Rb2CdPb [Cmcm] was studied in r²SCAN, where its bandgap pressure coefficient α_P equals -50.1 meV/GPa, its calculated volumetric deformation potential of the energy gap equals 0.62 eV, its calculated derivative of the smallest direct gap with respect to ln V equals 1.05 eV and its bulk modulus −V(∂P/∂V) equals 12.4 GPa. trigonal CsRbAu2Hg2 [P-3m1, no. 164] was studied in r²SCAN, where its L* (CIELAB colour) equals 61, its CIELAB a* (+ red, − green) equals -7, its b* (CIELAB color) equals -12 and its chroma C* equals 14.